First-principles data

## V3PtSi4 (Pm, no. 6)
PBEsol results
average distance from the V site to its 7 nearest neighbors: 2.513 Å

## HfVS4 (P2_1/m, no. 11)
PBEsol results
average distance from the V site to its 7 nearest neighbors: 2.448 Å

## VTaO4 (P2_1, no. 4)
PBE results
average distance from the V site to its 7 nearest neighbors: 2.094 Å

## HfWV2Si4 (Pm, no. 6)
PBEsol results
average distance from the V site to its 7 nearest neighbors: 2.569 Å